Computed values

We ran r2SCAN meta-GGA on polar orthorhombic Hf0.5Zr0.5O2 whose cation sites are 6.25% Y and 3.12% Ge, with 1.56% of the O sites vacant to compensate (stress-free, one quasi-random Zr15Hf14Y2GeO63 cell, single domain, axis 1 the long one and 3 along the polarization as counted from fluorite) (remark: not checked against measurements) and found that its second-order elastic constant C44 is 74 GPa, its second-order elastic constant C55 is 67 GPa and its second-order elastic constant C66 is 106 GPa.
When La-doped layered hexagonal Al0.75Sc0.25N (16.7% of cation sites, layers held flat) (clamped to the wurtzite phase's (0001) plane at +1% biaxial strain, one quasi-random Al28Sc12La8N48 cell) is calculated with r²SCAN+rVV10 (remark: the same calculation in HSE06 missed its lab check), the calculated band gap (counting any defect levels) is 1.74 eV.
We ran ωB97M-V//ωB97X-D3(BJ) on the gas-phase ion-pair formation e⁻ + TaO2I → TaO2⁺ + I⁻ + e⁻ (remark: not checked against measurements) and found that its Eth (thermochemical, 0 K) is 8.85 eV.
When F on O's site in amorphous In-Ga-Zn oxide (In:Ga:Zn = 3:2:1) (mean over sites, Fermi level at the conduction band minimum, against ½F2 and ½O2) is calculated with HSE06 hybrid DFT (remark: a learned potential made the glass; not checked against measurements), the formation energy at charge +1 is -0.97 eV.
When the Ge_Ni defect in dinickel silicide (space group Pnma) (the 4c Ni site whose nearest neighbor is Si at 2.29 Å) is calculated with r²SCAN + defect scattering theory (remark: not checked against measurements), the Tr(Δρ0)/(3c) (c → 0) is 19.4 μΩ cm per at.%, the dilute-limit defect resistivity per at.% for current along a is 15.9 μΩ cm per at.%, the residual resistivity increase per at.% of defects along [010], dilute limit is 20.3 μΩ cm per at.% and the specific residual resistivity along the c axis (dilute limit) is 21.9 μΩ cm per at.%.
We ran PBEsol ΔSCF on r²SCAN+rVV10 geometries on a surface O atom (bonded to 5 Al; 2.2 Å below the adsorbate-free surface's top heavy atom; one of 2 alike) beside reacted ZrCp(NMe2)3 (split into C6H18N3Zr (on Al and O) and C5H5 (on Al)) on bare α-Al2O3(0001) (coverage 0.73 per nm²) (remark: its lab check passed, but had no case like this; other products may be lower) and found that its O 1s BE (vs. E_vac of the adsorbate-free surface, one-point calibration to experiment) is 535.74 eV and its O 1s core-level shift with respect to the substrate line is 0.27 eV.
We ran HSE06 ΔSCF on an O atom (bonded to 3 Hf at 2.07 to 2.31 Å and 1 Ti at 2.67 Å; bonded to the added Ti; 1.6 Å into the amorphous HfO2 from the interface) at Ti on Hf's site (charge -4; spin moment 2 μB; at the interface) in a stack of a-HfO2/a-SiO2 stack (remark: atoms' shifts narrowly missed their lab check; one small model of the interface; the mean of any spin-split line; includes a wider rearrangement of the stack; atoms move off their sites) and found that its O 1s binding energy shift with respect to the same atom without the defect is -2.35 eV.
When the reaction [C2H5O]* + Ru(tmm)(CO)3 → [C2H5O]Ru(tmm)(CO)2* + CO (Ru(tmm)(CO)3 = tricarbonyl(trimethylenemethane)ruthenium) at a full inhibitor layer of ethanol (bound by EtOH + OH* → C2H5O* + H2O; 4.1 per nm²), less one molecule per cell, on a-TiO2 (4.1 OH/nm²) (1.46 nm² cell) is calculated with ωB97M-V//r²SCAN+rVV10 (remark: not checked against measurements; one patch of a glass that a learned potential made), the reaction energy to the adsorbed products, relative to the separated reactants is 0.04 eV and the overall energy change of reaction from isolated reactants to isolated products is 0.31 eV.
When the gas-phase dissociative ionization e⁻ + SnMe3(OMe) → SnMe3⁺ + OCH3 + 2 e⁻ is calculated with B2GP-PLYP-D3(BJ)//ωB97X-D3(BJ) (remark: not checked against measurements), the Eth (thermochemical, 0 K) is 9.82 eV.
When the aqueous oxidation of the Si-H bond of Si-H on the dimer of a nine-atom cage cut from Si(100) and capped with H (a cluster model of silicon) by H2O2 (3 further explicit waters, etchant at 1 mol/L, multistep oxidation) is calculated with LC-ωPBE-D3(BJ)/SMD//B3LYP-D4 (remark: this method missed its lab check), the Gibbs free energy of the reactant complex relative to the separated reactants at 25 °C is 25.0 kJ mol⁻¹, the Gibbs energy change at 25 °C on going from the separated reactants to transition state 1 (Si-O formation accompanied by 2 H transfers) is 114.6 kJ mol⁻¹, the free energy of the adduct intermediate relative to the isolated reactants at 25 °C is 112.7 kJ mol⁻¹, the relative Gibbs energy of TS2 at 25 °C (forming H–O, breaking Si–H and O–O, separated reactants = 0) is 160.2 kJ mol⁻¹ and the relative free energy of the product complex (PC) at 25 °C, with the sum of the isolated reactants set to zero is -385.4 kJ mol⁻¹.
We ran PBEsol on rescaled r²SCAN geometries (VASP) on titanium replacing aluminum at the intrinsic stacking fault on the (111) plane in aluminum phosphide (space group F-43m) (charge +1) (remark: not checked against measurements; uncertain by about 0.005 eV from the potential step across the fault) and found that its dopant segregation energy at the site closest to the fault plane, taken from the side of the polar fault with the lower dopant energy, negative values meaning segregation is favored is 0.007 eV and its dopant segregation energy at the most favorable site near the fault, taken from the side of the polar fault with the lower dopant energy, negative values meaning segregation is favored is -0.004 eV.
When the aqueous cleavage of the Si-Si bond of SiH2-SiH2 in the ring SiH2(SiH2)3 (a cluster model of amorphous silicon) by HF (3 further explicit waters, etchant at 1 mol/L, associative path) is calculated with ωB97M-V/SMD//B3LYP-D4 (remark: this method missed its lab check), the in vacuo electronic energy contribution to the free energy of activation at 25 °C is 82.3 kJ mol⁻¹, the implicit-solvent correction to the activation free energy at 25 °C is -59.8 kJ mol⁻¹, the zero-point correction to the Gibbs free energy barrier at 25 °C is 3.7 kJ mol⁻¹, the thermal enthalpy part of the Gibbs energy barrier at 25 °C is 1.2 kJ mol⁻¹ and the entropy term (-TΔS) of the free energy barrier at 25 °C is 46.0 kJ mol⁻¹.
When an isolated pair of neutral B and Ta atoms (lowest electronic state found, spin-unrestricted) is calculated with scalar-relativistic r²SCAN, the ⟨S²⟩ at 1.6 Å is 2.02 and the ⟨S²⟩ at 1.8 Å is 6.02.
We ran PBEsol ΔSCF on r²SCAN+rVV10 geometries on a surface Co atom (bonded to H and 7 Si, and to Al of the adsorbate; 0.4 Å below the adsorbate-free surface's top heavy atom) beside reacted AlHMe2 (split into CH3Al (on Co and Si), H (on Co and Si) and CH3 (on Si)) on (111)-oriented CoSi2 with a bare surface ending in the atomic planes Si, Co, Si (coverage 0.91 per nm²) (remark: its lab check passed, but had no case like this; other products may be lower) and found that its Co 2p3/2 core-level shift with respect to the substrate line is -0.03 eV.
We ran r²SCAN ΔSCF on r²SCAN+rVV10 geometries on a Cl atom (bonded to Si) of intact adsorbed SiH2Cl2 on Ru(0001), with a quarter layer of O in hcp hollows (2×2) (coverage 0.99 per nm²) (remark: not checked against measurements; at best metastable, as a reacted form is lower; the hole is probably overscreened in this small cell; a charge-transfer final state, so the main line may lie higher) and found that its Cl 2p3/2 core-level shift (CLS) from Cl bound to Si in gas-phase SiH2Cl2 after conversion to the vacuum scale by adding the adsorbate-free surface's work function is -1.08 eV and its Cl 2p3/2 final-state shift (screening part only) vs. Si-bonded Cl in SiH2Cl2(g), after adding the adsorbate-free surface work function is -1.68 eV.
When thermal atomic layer deposition of Ir on Ir(111) using IrCl(CO)3, CH3CH2I and H2, pulsed in that order (doses: 10 Pa for 2 s then 100 Pa for 10 s then 100 Pa for 10 s, with 5 s purges) is calculated with a mean-field microkinetic model on RPBE//rev-vdW-DF2 (worse than guessing on published processes) (remark: this model missed its lab check; the model has no sink for the precursor's carbon, so any that stays limits growth; no sign that the precursor is stable), the ALD process window, max. temperature (50–400 °C scanned) is 225 °C.